Calculations on the (10-1) surface of Pb2O3 [P21/c] with r2SCAN+rVV10 yield a surface energy of 0.72 J m-2.

With r2SCAN+rVV10, we obtain for HoInSn [Cmcm] (remark: 4f levels left out) a calculated bandgap of 0.00 eV.